1. AgCuRu in P3m1: PET-OMat-S (machine-learned potential) atomic volume 14 Å3/atom
2. ScAlN2 in R3m: PET-OMAD-S (machine-learned potential) atomic volume 12 Å3/atom